Calculated properties

With HSE06 hybrid DFT, we obtain for V_Ga near the interface of SiO2 on polar GaN surfaces (1.2 Å into the GaN from interface 2 (N-face (000-1) GaN against SiO2), site bonded to 4 N) (remark: one site in one model; a metastable level; the defect moves or rebonds away from this site; includes a wider rearrangement of the stack; not converged with the cell's size; this method missed its lab check) a thermodynamic charge-state transition energy (0/-1) from the valence band top of GaN of 2.65 eV, a distance below the GaN CBM of the Fermi level at which charge states 0 and -1 have equal formation energy of 0.56 eV, a (0/-1) charge transition level above the a-SiO2 VBM of 3.71 eV, an E_CBM(a-SiO2) − ε(0/-1) of 3.76 eV and a thermodynamic charge-state transition energy (0/-2) from the valence band top of GaN of 2.22 eV.
With TASK, we obtain for a Si dangling bond (backed by three N) with Sb in place of the Si near the interface of Si3N4 on the polar faces of GaN (5.1 Å into the amorphous Si3N4 from interface 2, the N face, (000-1), of GaN against Si3N4) (remark: one site in one model; one charge is only metastable; the glass itself may hold the carrier; the carrier is trapped on other atoms nearby; the same calculation in HSE06 missed its lab check) a thermodynamic charge-state transition energy (+1/0) from the valence band top of GaN of 0.30 eV.